DFT results

BaCuSe2 (P4/nmm)
functional: r2SCAN+rVV10
ε2 at 3 eV excluding the intraband (Drude) term: 1.7
ε2 at 5 eV excluding the intraband (Drude) term: 9.8